When the (010) surface of GeNb7S16 (P-1) is calculated with r2SCAN+rVV10, the surface energy is 0.17 J/m².
When MgNi₁₄In₄SbN₄ (P2₁/m, #11) is calculated with revTPSS, the density is 8.68 g/cm³ and the states at Fermi level is 0.37 per eV per atom.
We ran DFT (r2SCAN) on CaBi₂Se₄ (Imma, #74) and found that its density is 6.17 g/cm³, its energy above competing phases is 57 meV/atom and its cohesive energy is 3.31 eV/atom.
When Co₄P₃S (Pm, #6) is calculated with r2SCAN+rVV10, the largest atomic moment is 0.83 μB, the magnetisation is 0.25 T, the size of the spin polarisation at Fermi level is 34 % and the lead of parallel spins over the best other order is 28 meV per magnetic atom.
We ran DFT (r2SCAN) on LiRhCdSn (011̄2) (R3̄m, #166) (remark: on (01−12), next to Cd and Rh) and found that its energy of H2's fragments side by side in r2SCAN is -0.48 eV.
When Sr₄Be₄Ge₁₉ (I4̄3m, #217) is calculated with DFT (r2SCAN), the calculated band gap is 0.37 eV.
We ran DFT (r2SCAN) on ScAl₇O₁₂ (100) (Pc, #7) and found that its surface energy is 1.69 J/m².
We ran hybrid DFT (HSE06) on Rb2ScHfO3N (Pmm2) and found that its calculated least direct gap is 3.92 eV.
We ran evGW0 on LiMg₂Al₂PTe₄ (P2₁, #4) and found that its calculated band gap is 3.93 eV.
We ran r2SCAN+rVV10 on Y₇Ge₆Se₂₀ (P2/m, #10) and found that its shear modulus is 14 GPa and its Young's modulus is 37 GPa.
We ran DFT (r2SCAN) on LiNiAlBr₆ (P312, #149) and found that its density is 4.30 g/cm³, its energy above competing phases is 71 meV/atom and its cohesive energy is 3.11 eV/atom.
When Cs₂Nb₃Sb₃ (P6̄m2, #187) is calculated with r2SCAN+rVV10, the density is 5.55 g/cm³, the energy above competing phases is 147 meV/atom, the cohesive energy is 4.14 eV/atom and the states at Fermi level is 0.49 per eV per atom.
We ran DFT (r2SCAN) on Co₃Si (Pmmm, #47) and found that its largest atomic moment is 2.05 μB, its magnetisation is 1.18 T, its size of the spin polarisation at Fermi level is 46 % and its lead of parallel spins over the best other order is 20 meV per magnetic atom.
We ran RPA, on RPBE's structures on PdAg₃ (111) (Pm3̄m, #221) (sites: 1) and found that its adsorption energy of H in the RPA is -0.09 eV.
When BaSr3Te2Se2 (R3m) is calculated with DFT (r2SCAN), the net magnetic moment is 0.00 μB per atom.
When In₃SbS₂ (Pmn2₁, #31) is calculated with r2SCAN+rVV10, the density is 5.98 g/cm³, the energy above competing phases is 101 meV/atom, the cohesive energy is 3.25 eV/atom and the states at Fermi level is 0.31 per eV per atom.
When Hf₂Zr₄Ru₇Ag₂ (I4/mmm, #139) is calculated with DFT (r2SCAN), the formation energy is -0.52 eV per atom.
We ran DFT (r2SCAN) on Pd₈Zr₂₇N₂₄ (R32, #155) and found that its formation energy is -1.67 eV per atom.
We ran DFT (r2SCAN) on WTc₄CoIr₂ (Amm2, #38) and found that its net magnetic moment is 0.00 μB per atom.
We ran DFT (r2SCAN) on a neutral copper vacancy (V_Cu) in KCuS (Pnma, #62) and found that its change of the net moment by a vacancy is 0.62 μB.
When WCoSi (011) (Ama2, #40) (non-spin-polarized) is calculated with DFT (r2SCAN), the surface energy is 2.91 J/m².
When CuPd₇O₁₂ (101) (P2/m, #10) is calculated with DFT (r2SCAN), the surface energy is 1.02 J/m².
When Ir11AgSn10Te2 (P-3m1) is calculated with DFT (r2SCAN), the net magnetic moment is 0.00 μB per atom.
When Ca₃MgBi₂I₂ (Cc, #9) is calculated with DFT (r2SCAN), the bulk modulus is 22 GPa.